| Formula | System | Method | Remark | ΔE_seg from a substitutional site in bulk TiSi2 (negative = attractive) [eV] |
|---|---|---|---|---|
| Si-site Al at the (113) twin boundary in the C54 phase of TiSi2 | Si-site substitution at a distance of 3.5 Å from the boundary plane, 0.72 nm² per solute atom, lattice parameters ordered a < b < c | DFT-r2SCAN | not checked against measurements | -0.23 |